DFT results

When Mg3Se2Te in I-4m2, tetragonal is calculated with SCAN, the hole conductivity effective mass (directional harmonic mean) is 0.769 mₑ.
When Mg2SnGeSe6 in R3, rhombohedral is calculated with DFT-HSE06, the theoretical Eg^dir is 0.878 eV.
When zinc-blende InSb in F-43m (+2% biaxial strain in the (001) plane) is calculated with DFT-r2SCAN, the crystal density is 5.472 g/cc, the average nearest-neighbor distance is 2.858 angstrom, the min. In–1NN distance is 2.858 angstrom, the largest In–ligand distance in the first coordination shell is 2.858 angstrom and the out-of-plane strain normal to (001) is -2.130 %. Experiment gives unstrained InSb (zincblende, F-43m) a density of 5.7751 g/cm³ (300 K).
We ran EAM (force field) on WPt2 in Immm, orthorhombic (+2% (001) biaxial strain) and found that its total energy per atom referenced to zero strain is 9.035 meV per atom and its mean in-plane stress σ∥ (positive = tensile) is 4.344 GPa.
We ran DFT-HSE06 on LuSbO4 in I41/a (on the lattice of LaSbO4) and found that its theoretical band gap Eg is 3.63 eV.
When CsSbCl6 (cesium hexachloroantimonate) in R-3, rhombohedral (-2.4% (0001) biaxial strain) is calculated with r2SCAN+D3(BJ)-ATM (remark: without LO-TO splitting), the highest Γ-point phonon frequency is 331 1/cm.
We ran DFT (LDA) on Cd2SSe in P-4m2 (+3% biaxial strain in the (110) plane) and found that its average volume per atom is 25.6 Å³/atom.
We ran HLE17 on CsAuSe3 in C2/c, monoclinic (+1.2% shear deformation between [001] and [010]) and found that its theoretical Eg^dir is 1.428 eV.
When InAl4P5 in I-4, tetragonal is calculated with GW (G0W0 from r2SCAN), the theoretical band gap Eg is 2.51 eV.
We ran DFT-r2SCAN on AuVO3 in Cm, monoclinic and found that its electron effective mass m* is 0.92 mₑ.
When Bi4Al3GaO12 in P-1, triclinic is calculated with DFT-r2SCAN, the average volume per atom is 11.0 Å³/atom.
We ran HSEsol on Rh5Cd in P4/mmm, tetragonal ([110] axis strained uniaxially by -1.2%) and found that its theoretical band gap Eg is 0.00 eV.
We ran r2SCANh on CdHgSe2 in R3m, rhombohedral and found that its theoretical Eg^dir is 0.530 eV.
When ZnP2 (zinc diphosphide) in Pna21, orthorhombic is calculated with DFT-HSE06, the unit cell dimension a is 9.299 angstrom, the unit-cell edge length b is 5.136 angstrom, the unit-cell edge length c is 5.023 angstrom, the crystal density is 3.525 g/cc and the average nearest-neighbor distance is 2.238 angstrom. Experiment gives ZnP2 (phase not stated) a density of 3.51 g/cm³.
We ran DFT-r2SCAN on CaRhSi in P4/nmm, tetragonal and found that its unit cell dimension a is 4.112 angstrom, its unit-cell edge length c is 6.928 angstrom, its crystal density is 4.849 g/cc and its average nearest-neighbor distance is 2.637 angstrom.
We ran DFT-r2SCAN on SrPbLaTaO6 in Cm and found that its heat of formation is -2.94 eV per atom.
We ran DFT (LDA) on BaCa3S4 in P4/mmm, tetragonal (pressurized to 2 GPa) and found that its average volume per atom is 23.6 Å³/atom.
When Ba2PdH4 in I4/mmm is calculated with PET-MAD-S 1.6 (machine-learned potential), the bulk elastic modulus is 30 GPa.
We ran DFT-r2SCAN on GaBP2 in P-4m2, tetragonal ([001] axis strained uniaxially by +1%) and found that its theoretical Eg^dir is 1.036 eV.
When YGa2Cu3O6 in C2/m, monoclinic is calculated with DFT-HSE06, the heat of formation is -1.78 eV per atom.
We ran DFT-HSE06 on RbNa2As in R-3m and found that its theoretical band gap Eg is 0.53 eV.
We ran SG4 on Pd2AuAl in P4/mmm, tetragonal and found that its bulk elastic modulus is 180 GPa.
We ran DFT-HSE06 on Ga5AlP4As2 in Pmm2, orthorhombic and found that its theoretical Eg^dir is 2.053 eV.
When LaAuS2 in C2/m, monoclinic is calculated with DFT-HSE06, the theoretical band gap Eg is 2.53 eV.